Simulation summary

RbSc$_{2}$Br$_{7}$ (space group Cmmm) by DFT (PBEsol) (remark: doubtful) -> hole mass (harmonic mean over directions) 1.447 m_e
Mg2Zn3HgO6 (space group C2) by BEEF-vdW -> hole mass (harmonic mean over directions) 1.141 m_e
CuScSi2O6 (space group R32) by OFR2 (remark: doubtful) -> hole mass (harmonic mean over directions) 3.616 m_e
MgGeP$_{2}$O$_{8}$ (space group C2/m) by DFT (PBEsol) (remark: doubtful) -> hole mass (harmonic mean over directions) 1.822 m_e
Sn$_{2}$Ge$_{2}$STe$_{3}$ (space group Pm) by rVV10 -> hole mass (harmonic mean over directions) 0.433 m_e, shear modulus (Hill average) 10.88 GPa, Young's modulus (Hill average) 28.48 GPa, highest zone-centre vibration of the computed cell 235.6 cm⁻¹, Poisson's ratio (Hill average) 0.308
Mg$_{4}$HgS$_{2}$Se$_{3}$ (space group R3m) by DFT (PBEsol) -> hole mass (harmonic mean over directions) 0.296 m_e
PbSi$_{5}$C$_{6}$ (space group P$\bar{4}$m2) by DFT-LDA (remark: doubtful) -> hole mass (harmonic mean over directions) 0.851 m_e
Cs$_{2}$PdS$_{2}$ (space group Immm) by DFT (PBEsol) -> hole mass (harmonic mean over directions) 1.081 m_e, shear modulus (Hill average) 15.44 GPa, Young's modulus (Hill average) 40.32 GPa, Poisson's ratio (Hill average) 0.306, longitudinal speed of sound in a polycrystal 3.266 km/s
Ag$_{2}$HgSiTe$_{4}$ (space group I$\bar{4}$2m) by mBJ (remark: doubtful) -> hole mass (harmonic mean over directions) 0.230 m_e
In$_{5}$P$_{3}$As$_{2}$ (space group R3m) by r2SCAN meta-GGA -> hole mass (harmonic mean over directions) 0.108 m_e
AlGa$_{3}$Sb$_{3}$P (space group R3m) by TASK -> hole mass (harmonic mean over directions) 0.152 m_e
Sn$_{2}$ZrF$_{8}$ (space group C2/m) by rVV10 -> hole mass (harmonic mean over directions) 1.045 m_e
Ag$_{3}$Au$_{3}$TaNbS$_{8}$ (space group C222) by BLYP -> hole mass (harmonic mean over directions) 0.746 m_e, energy of mixing from Ag6TaNbS8 and Au6TaNbS8 in the P-4m2 structure 2.253 meV/atom
CaMg3Sb2N6 (space group P1) by DFT (PBEsol) (remark: doubtful) -> hole mass (harmonic mean over directions) 0.555 m_e
Cs$_{3}$KAu$_{2}$P$_{2}$ (space group Pm) by optB88-vdW -> hole mass (harmonic mean over directions) 1.369 m_e
CsRbNa$_{2}$S$_{2}$ (space group P4mm) by DFT (PBEsol) -> hole mass (harmonic mean over directions) 1.246 m_e, shear modulus (Hill average) 11.71 GPa, Young's modulus (Hill average) 30.13 GPa, elastic constant C11 43.79 GPa, elastic constant C12 8.25 GPa